Computed values

r2SCAN meta-GGA gives Te on Si's site at the Lomer edge dislocation in Si (Fd-3m) (Burgers vector 1/2⟨110⟩, line along ⟨110⟩, glide plane (001), core structure: 5/7 ring, one defect per 15.4 Å of line) (remark: this method missed its lab check; the crystal between the cell's cores is strongly sheared) a defect–dislocation binding energy at midgap E_F, q = +1 at the core and q = +2 in the bulk, positive for attraction of 1.06 eV, a defect–dislocation interaction energy at defect charge q = +1, with attraction counted as positive of 1.10 eV and a defect–dislocation interaction energy at defect charge q = 0, with attraction counted as positive of 1.41 eV.
HSE06 on r²SCAN geometries predicts that H_i at the C-terminated core of the Lomer dislocation in carborundum (SiC) (F-43m, cubic) (Burgers vector 1/2⟨110⟩, line along ⟨110⟩, glide plane (001), core structure: 5/7 ring, one defect per 12.3 Å of line) (remark: the same calculation in r2SCAN missed its lab check in Si; the crystal between the cell's cores is strongly sheared) has a dislocation binding energy for a Fermi level 0.34 eV above the valence band maximum, positive if attractive of 1.26 eV and a dislocation binding energy for a Fermi level 2.18 eV above the valence band maximum, positive if attractive of 1.08 eV.
HSE06 on r²SCAN geometries gives vacancy on the Ga sublattice at a threading edge dislocation (Burgers vector a) of gallium mononitride (GaN) (P63mc, hexagonal) (Burgers vector 1/3⟨11-20⟩, line along [0001], glide plane (1-100), core structure: 5/7 ring, one defect per 10.4 Å of line) (remark: the same calculation in r2SCAN missed its lab check in Si) a dislocation binding energy for a Fermi level 1.6 eV above the valence band maximum, positive if attractive of 5.78 eV and a dislocation binding energy for a Fermi level 2.8 eV above the valence band maximum, positive if attractive of 3.32 eV.
r2SCAN meta-GGA gives nickel interstitial at the Ga-core 30-degree Shockley partial in gallium monoarsenide (GaAs) (F-43m, cubic) (Burgers vector 1/6⟨112⟩, line along ⟨110⟩, glide plane (111), core structure: glide set, with its core atoms paired along the line, one defect per 16.0 Å of line) (remark: this method missed its lab check in Si) a dislocation binding energy for a Fermi level 0.18 eV above the valence band maximum, positive if attractive of 0.69 eV and a dislocation binding energy for a Fermi level 0.88 eV above the valence band maximum, positive if attractive of 0.59 eV.
RPBE on PBEsol geometries predicts that hafnium replacing molybdenum at the pure edge (1/2)⟨111⟩ dislocation in molybdenum (Mo) (Im-3m, cubic) (b = 1/2⟨111⟩, ξ ∥ ⟨112⟩, (110) glide plane, defect repeated periodically every 7.7 Å along the line) (remark: the same calculation in r2SCAN missed its lab check in other metals) has a segregation energy to the dislocation, sign chosen so that positive means attraction of 0.79 eV.
HSE06 on r²SCAN geometries predicts that substitutional Hf on the Ge site at the 30° Shockley partial dislocation in germanium (Ge) (Fd-3m, cubic) (Burgers vector 1/6⟨112⟩, line along ⟨110⟩, glide plane (111), core structure: glide set, with its core atoms paired along the line, one defect per 16.1 Å of line) (remark: the same calculation in r2SCAN missed its lab check in Si; an electronic state is unsure) has a defect–dislocation interaction energy at defect charge q = 0, with attraction counted as positive of 1.11 eV.
RPBE on PBEsol geometries gives gallium replacing copper at the pure edge (1/2)⟨110⟩ dislocation in copper (Cu) (Fm-3m, cubic) (b = 1/2⟨110⟩, ξ ∥ ⟨112⟩, (111) glide plane, defect repeated periodically every 8.7 Å along the line) (remark: the same calculation in r2SCAN missed its lab check) a segregation energy to the dislocation, sign chosen so that positive means attraction of 0.11 eV.
r²SCAN on RPBE geometries predicts that Ru at an Co lattice site, (0001)⟨11-20⟩ edge dislocation, in cobalt metal (Co) (P63/mmc, hexagonal) (1/3⟨11-20⟩(0001) slip system, line direction ξ = ⟨1-100⟩, 1 defect per 8.7 Å of line length) (remark: this method missed its lab check in other metals; this method wrongly puts fcc cobalt below hcp) has a segregation energy to the dislocation, sign chosen so that positive means attraction of 0.17 eV.